{"formula": "wurtzite cadmium selenide", "case": "neutral vacant Cd site (VCd), 36-atom supercell, Se-rich conditions", "xc": "MACE-MPA-0 (machine-learned potential)", "defect formation enthalpy ΔHf [eV]": 0.68}
{"formula": "monoclinic Mg2SiGeO6", "sg": "Cm, #8", "xc": "PBEsol", "me* [m₀]": 0.40}
{"formula": "monoclinic ScInGa3AlN6", "sg": "Cm, #8", "xc": "r2SCAN", "remark": "doubtful: it includes the strain energy of another functional's geometry", "mixing enthalpy with respect to Cm In2Ga3AlN6 and Cm Sc2Ga3AlN6 [meV atom⁻¹]": -8.819}
{"formula": "SnSiS4", "sg": "P-4m2", "case": "neutral Si-on-S antisite (next to 2 Si), 24-atom cell", "xc": "HSE06", "theoretical width of the largest electronic gap close to EF [eV]": 1.020, "theoretical occupied-unoccupied gap [eV]": 1.020}
{"formula": "rhombohedral Ga4P2AsSb", "sg": "R3m, #160", "case": "(11-20) face, 6.1 Å thin film", "xc": "PBE", "theoretical lowest direct bandgap [eV]": 0.414}
{"formula": "trigonal Zn4SO3", "sg": "P3m1, #156", "xc": "PBE", "atomic volume [Å³ per atom]": 14.1}
{"formula": "rhombohedral RhPt", "sg": "R-3m, #166", "case": "(11-20) face, 5.5 Å thin film", "xc": "RPBE", "work function φ [eV]": 4.96}
{"formula": "cubic SnSi3C4", "sg": "P-43m, #215", "case": "neutral vacant Si site (VSi), supercell size: 32 atoms", "xc": "PBEsol", "mean outward relaxation of the nearest neighbours around the defect [angstrom]": 0.201, "maximum change in position of a host atom [angstrom]": 0.261}